First-principles data

Formula; Symmetry; Case; Theory; Remark; Result
monoclinic hafnium(IV) oxide; P2_1/c, No. 14; Pd-on-Hf substitution, overall spin moment 1 μB when the defect charge is +1, 0 μB when it is 0; HISS; -; "total mass-weighted distortion ΔQ (+1/0) 3.37 amu^½ Å; largest atomic displacement between the +1 and 0 charge states 0.17 angstrom"
CH2* dissociation to CH* + H* at the (0001) surface of ruthenium; -; -; harmonic transition-state theory on optB88-vdW//rev-vdW-DF2; the same calculation in rev-vdW-DF2 missed its lab check on barriers; "log10 k_fwd (s⁻¹) at 200 °C 12.7; log10 k_fwd (s⁻¹) at 300 °C 12.8; log10 k_fwd (s⁻¹) at 400 °C 12.8; log10(k_rev/s⁻¹) at 300 °C, per site at unit coverages 7.4"
gas-phase dissociative electron attachment e⁻ + Mn(MeCp) → Mn + MeCp⁻; -; -; PBE0-D3(BJ)//ωB97X-D3(BJ); not checked against measurements; thermodynamic threshold energy at 0 K 0.93 eV
wurtzite Al0.75Sc0.25N with 16.7% In on the cation sublattice; -; zero stress, single Al28Sc12In8N48 SQS, monodomain state; r2SCAN+rVV10; -; "piezoelectric tensor component e33 at fixed internal coordinates -0.60 C/m²; e33, ionic part 2.54 C/m²; elastic constant C33 without internal-strain relaxation 372 GPa"
the reaction cyclo[CCCCHCHCH]* → CCHCHCHCC* on Mo(321); -; -; rev-vdW-DF2; the barrier may be too low, as DFT didn't follow the whole path; "length of the breaking C-C bond at the TS 2.07 angstrom; TS imaginary mode frequency with a frozen slab (absolute value) 135 cm⁻¹; net QTAIM charge on the adsorbate in the transition state -2.32 e; zero-point energy correction to the forward activation energy -0.05 eV"
[Co(C2H7NO)(OH)(H2O)3]⁺ in aqueous solution; -; "octahedral, quartet, ligand bound by 1 alcohol OH and 1 amine N, protonated at coordinated alcohol O; ligand, in any protonation state: ethanolamine"; B3LYP-D4/C-PCM with no outer waters; -; "Co-N(amino) bond length 2.146 angstrom; bond length from Co to the ligand's alcohol OH 2.211 Å; Co–O_OH distance 1.955 angstrom; shortest Co–O(water) distance 2.194 angstrom; longest Co–OH2 bond length 2.211 angstrom"
adsorbed Co cluster of size n = 6 on Ir(111); -; most stable flat-lying geometry; r2SCAN+rVV10; -; "shortest intracluster Co–Co distance 2.50 angstrom; shortest adsorbate–Ir(surface) distance 2.45 angstrom; cluster charge by Bader (QTAIM) partitioning 1.69 e; m_s of the cluster (Hirshfeld, net) 13.2 μB; metal–support adhesion energy of the whole cluster, with the free cluster held in its adsorbed shape (positive if bound) 15.21 eV"
(10-14) NiCl2; -; top Ni atom (originally bonded to 5 Cl) carrying 1 en (en = ethylenediamine), surface unit cell of 1.44 nm²; r2SCAN+rVV10; -; "QTAIM charge of the Ni atom 1.13 e; combined Bader charge of the ligands 0.26 e; outward relaxation of the Ni atom 0.19 angstrom; d_min(Ni–surface) 2.33 angstrom; number of remaining Ni–surface bonds 5"
Si(OEt)4 adsorbed on bare anatase TiO2(101); -; coverage 0.52 per nm², reacted: split into SiC6H15O3 (on O and Ti) and C2H5O (on Ti), 1 Si-O bond opened; HSE06-D3//r2SCAN+rVV10; "not checked against measurements; other products may be lower"; reactive adsorption energy from the gas (negative if exothermic) -2.44 eV
H/Si(110) (H-capped everywhere but the reacting site); -; band of the bend of SiH bonded to three Si (6 modes per cell) at the reacting site before the step SiH2Cl* → SiH* + HCl(g) (at two bonded surface atoms (Si-SiH2Cl and Si-H)), 1.3 nm² supercell; GGA-PBEsol; "not checked against measurements; rough, from few k-points"; total in-plane IR intensity per cell (both components added) 1600 km/mol
GaAs(100)-(2×2), ending in As-S pairs; -; "surface Ga atom (bonded to 3 As and S; 1.5 Å below the surface's top heavy atom; one of 8 alike)"; r2SCAN ΔSCF on r2SCAN+rVV10 geometries; its lab check passed, but had no case like this; "Ga 2p3/2 BE shift from the substrate signal 0.18 eV; initial-state contribution to the Ga 2p3/2 core-level shift relative to the substrate peak -0.01 eV; ΔBE_final(Ga 2p3/2) vs. substrate peak 0.19 eV"
initially bare monoclinic ZrO2(-111), after adsorbing 10.5 HF per nm²; -; 1.33 nm² cell; r2SCAN+rVV10; a rebuilt layer, which a real surface needn't reach; "pre-modification mean Bader charge of surface O that becomes bonded to 1 added H -1.29 e; post-modification mean Bader charge of surface O bound to 1 added H -1.30 e; d_bb(O–Zr), mean over intact back bonds, before modification, surface O bonded to 1 added H 2.087 angstrom; d_bb(O–Zr), mean over intact back bonds, after modification, surface O bonded to 1 added H 2.133 angstrom"
tetragonal (P42/nmc) ZrO2 with Ca on 6.25% of the cation sites and compensating vacancies on 3.12% of the O sites; -; stress-free, one quasi-random Zr30Ca2O62 cell; HSE06 on r2SCAN+rVV10 geometries; "the same calculation in r2SCAN+rVV10 missed its lab check; the polar phase is strongly distorted"; energy difference from the polar Pca2_1 phase, E − E(Pca2_1) -18.3 meV per formula unit
B2 PdCu; -; -; RPBE + Boltzmann transport; the same calculation in r2SCAN missed its lab check; "electron mean free path λ at 295 K, from the ρλ product and the phonon-limited resistivity 22.7 nm; λ_e (current-weighted, T = 295 K) 30.6 nm"
gas-phase reaction Ti(N(CH3)2)3Cp → Ti(N(CH3)2)2Cp + N(CH3)2; -; -; rev-vdW-DF2//PBE0-D3(BJ); not checked against measurements; reaction enthalpy Δ_rH at T = 298 K 292.7 kJ mol⁻¹
asymmetric 22.6° grain boundary (13 -11 3)/(7 13 -9) (Σ13) in CsCl-type RuAl; -; -; LAK + Landauer transport; the same calculation in r2SCAN missed its lab check on pure metals' clean boundaries; "resistance–area product (RA) 1.34 fΩ m²; mean electron reflection probability for incidence from the (13 -11 3) grain 64.6 %; mean electron reflection probability for incidence from the (7 13 -9) grain 64.7 %; Landauer conductance per unit area 0.4833 ×10¹⁵ S/m²"